Computed values

alpha-Ga2O3 (space group R-3c), W on Ga's site, with chemical potentials relative to the elements of 0 eV for W and 0 eV for Ga | r²SCAN with HSE06 band edges (remark: not checked against measurements) | formation energy with Fermi level at valence band top (charge +3): -7.76 eV | formation energy with Fermi level at valence band top (charge +2): -4.89 eV | formation energy with Fermi level at valence band top (charge +1): -1.47 eV | formation energy with Fermi level at valence band top (charge 0): 2.73 eV | formation energy with Fermi level in mid gap: -0.80 eV